{"compound": "Ir₂CsSb₂", "space_group": "I4/mmm, #139", "method": "r2SCAN+rVV10", "remark": "with spin-orbit coupling", "ΔE vs. competing phases [meV/atom]": 32}
{"compound": "La3BiO6", "space_group": "R-3", "method": "DFT (r2SCAN)", "remark": "with spin-orbit coupling", "ΔE vs. competing phases [meV/atom]": 66}